The (110) surface plane of Ca5Ag in No. 123 (slab thickness = 5.3 Å) was studied in r2SCAN, where its electronic DOS in a window of about ±0.2 eV centered on the Fermi energy equals 0.991 states/eV per atom.
The (110) surface plane of MnFe2Pt2Ni in No. 123 (slab thickness = 3.8 Å) was studied in vdW-DF2 (remark: not the ground state), where its electronic DOS in a window of about ±0.2 eV centered on the Fermi energy equals 0.829 states/eV per atom, its spin polarization near the Fermi level equals -52.41 % and its largest atomic spin magnetic moment equals 4.128 μB.
Ti5CrRh4 in No. 123 was studied in PBEsol, where its electronic DOS in a window of about ±0.2 eV centered on the Fermi energy equals 0.920 states/eV per atom.
SrAu2Ge2 in No. 129 was studied in r2SCAN+SOC, where its electronic DOS in a window of about ±0.2 eV centered on the Fermi energy equals 0.377 states/eV per atom.
A sheet of Ag2TcBr6 in R-3 (1 layer) was studied in HSE03, where its electronic DOS in a window of about ±0.2 eV centered on the Fermi energy equals 0.830 states/eV per atom.
Within r2SCAN, the (11-20) surface plane of MgB in No. 166 (slab thickness = 7.8 Å) is found to have an electronic DOS in a window of about ±0.2 eV centered on the Fermi energy of 0.274 states/eV per atom.
Within PBEsol, a (110) slab of CaP3 (calcium triphosphide) (around 11 Å in thickness) is found to have an electronic DOS in a window of about ±0.2 eV centered on the Fermi energy of 0.408 states/eV per atom.
A (110) slab of Ti2TaIr (around 9 Å in thickness) was studied in LDA, where its electronic DOS in a window of about ±0.2 eV centered on the Fermi energy equals 0.990 states/eV per atom.
Within HSE06, Zr2CoS4 in No. 8 is found to have an electronic DOS in a window of about ±0.2 eV centered on the Fermi energy of 0.151 states/eV per atom, a spin polarization near the Fermi level of -66.70 % and a largest atomic spin magnetic moment of 1.546 μB.
The (100) surface of LaZnAl in Pnma (11.5 Å film) was studied in HISS, where its electronic DOS in a window of about ±0.2 eV centered on the Fermi energy equals 0.473 states/eV per atom.
The (001) surface plane of UMoC2 in No. 62 (slab thickness = 5.5 Å) was studied in LDA+SOC, where its electronic DOS in a window of about ±0.2 eV centered on the Fermi energy equals 1.474 states/eV per atom.
Within PBEsol, the (010) surface plane of double perovskite MgLa2IrO6 (slab thickness = 5.6 Å) is found to have an electronic DOS in a window of about ±0.2 eV centered on the Fermi energy of 0.438 states/eV per atom, a spin polarization near the Fermi level of -82.48 % and a largest atomic spin magnetic moment of 0.444 μB.
Within rev-vdW-DF2, a 2D sheet of Ta2ReS5Se in No. 8 (layer number N = 1) is found to have an electronic DOS in a window of about ±0.2 eV centered on the Fermi energy of 0.437 states/eV per atom.
The (100) surface of Ag4Cu in C2/m (9.4 Å film) was studied in PBEsol, where its electronic DOS in a window of about ±0.2 eV centered on the Fermi energy equals 0.276 states/eV per atom.
Within r2SCAN, the (11-20) surface plane of InAuCuBi in No. 156 (slab thickness = 4.3 Å) (remark: doubtful) is found to have an electronic DOS in a window of about ±0.2 eV centered on the Fermi energy of 0.544 states/eV per atom.
The (110) surface plane of MgIr2In in No. 225 (slab thickness = 8.9 Å) was studied in PBEsol (remark: doubtful), where its electronic DOS in a window of about ±0.2 eV centered on the Fermi energy equals 0.801 states/eV per atom.
Within r2SCAN+D3(BJ), the (101) surface plane of V8W in No. 139 (slab thickness = 5.7 Å) is found to have an electronic DOS in a window of about ±0.2 eV centered on the Fermi energy of 1.307 states/eV per atom.
The (110) surface of Hf3Pd5 in P4/mmm (12.0 Å film) was studied in r2SCAN, where its electronic DOS in a window of about ±0.2 eV centered on the Fermi energy equals 0.526 states/eV per atom.
The (010) surface of TiCo6Al5 in Cmmm (6.0 Å film) was studied in r2SCAN, where its electronic DOS in a window of about ±0.2 eV centered on the Fermi energy equals 0.807 states/eV per atom.
The (10-11) surface of Po in R-3m (13.1 Å film) was studied in HSE12, where its electronic DOS in a window of about ±0.2 eV centered on the Fermi energy equals 0.370 states/eV per atom.
The (010) surface plane of MgPd3P in No. 11 (slab thickness = 3.9 Å) was studied in PBEsol, where its electronic DOS in a window of about ±0.2 eV centered on the Fermi energy equals 0.422 states/eV per atom.
Pd2Cu7 in P-31m was studied in HISS, where its electronic DOS in a window of about ±0.2 eV centered on the Fermi energy equals 0.228 states/eV per atom.
A (11-20) film of ScMoC2 (about 8 Å thick (on the ordered crystal's own axes), with Y for the outermost Sc) was studied in HSE06, where its electronic DOS in a window of about ±0.2 eV centered on the Fermi energy equals 0.147 states/eV per atom, its spin polarization near the Fermi level equals 86.41 % and its largest atomic spin magnetic moment equals 0.615 μB.
RuCu in No. 187 was studied in r2SCAN, where its electronic DOS in a window of about ±0.2 eV centered on the Fermi energy equals 1.181 states/eV per atom and its mean carrier speed at the Fermi energy equals 3.793 10⁵ m/s.
The (100) surface plane of YPt2GaGe in No. 129 (slab thickness = 6.2 Å) was studied in HISS, where its electronic DOS in a window of about ±0.2 eV centered on the Fermi energy equals 0.405 states/eV per atom.
Within r2SCAN, Nb3B2 in No. 127 is found to have an electronic DOS in a window of about ±0.2 eV centered on the Fermi energy of 0.250 states/eV per atom.
The (111) surface of Pd6Zn2B in Fm-3m (18.3 Å film) was studied in r2SCAN+D3(BJ)-ATM, where its electronic DOS in a window of about ±0.2 eV centered on the Fermi energy equals 0.248 states/eV per atom.
The (110) surface of AuCu2Zn in Pmmm (8.7 Å film) was studied in HSE06, where its electronic DOS in a window of about ±0.2 eV centered on the Fermi energy equals 0.255 states/eV per atom.
A (110) film of CaLaZnIn (about 8 Å thick, with Eu for the outermost Ca) was studied in PBEsol (remark: doubtful), where its electronic DOS in a window of about ±0.2 eV centered on the Fermi energy equals 0.872 states/eV per atom.
The (101) surface plane of CaRhAsF in No. 129 (slab thickness = 10.8 Å) was studied in r2SCAN+D3(BJ), where its electronic DOS in a window of about ±0.2 eV centered on the Fermi energy equals 0.211 states/eV per atom.
The (100) surface plane of BaAu2GaAl in No. 119 (slab thickness = 8.9 Å) was studied in SG4, where its electronic DOS in a window of about ±0.2 eV centered on the Fermi energy equals 0.711 states/eV per atom.
Within r2SCAN, the (110) surface plane of Sc3Pd2Cu in No. 123 (slab thickness = 6.9 Å) is found to have an electronic DOS in a window of about ±0.2 eV centered on the Fermi energy of 0.749 states/eV per atom.